First-principles data

Task: estimate the HSE06 result for PbS5Sr4 in I4/m, #87.
Answer: calculated Eg 3.05 eV

Task: estimate the PBEsol result for Ruddlesden-Popper O4Sr2Ti in I4/mmm, #139 (+3% [110] uniaxial strain) (remark: doubtful).
Answer: CBM effective mass 0.61 m_e

Q: What does HSE06 give for Mg3MnO4 in Pmmm, #47 (-0.8% (010) biaxial strain)?
A: The magnetization M is 0.00 Bohr magnetons per atom.

Task: estimate the HSE06+D3(BJ) result for O in I4/mmm, #139.
Answer: DOS within ~0.2 eV of EF 0.270 states/eV per atom and ⟨vF⟩ 7.982 10⁵ m/s

Q: What does PBEsol give for Ga6InP7 in I-4m2, #119?
A: The CBM effective mass is 0.29 m_e.

Q: What does AM05 give for GeO5Sc2 in C2/c, #15 (-2% [010] uniaxial strain)?
A: The CBM effective mass is 1.16 m_e.

Q: What does rVV10 give for Cl5HSi2 in P21/c, #14 (under 1.5 GPa)?
A: The orientationally averaged effective hole mass (harmonic average) is 2.243 m_e.

Task: estimate the PET-OMat-S (machine-learned potential) result for Co2Si2V in I4/mmm, #139.
Answer: lowest zone-center optical phonon frequency (negative if imaginary) 116.0 cm⁻¹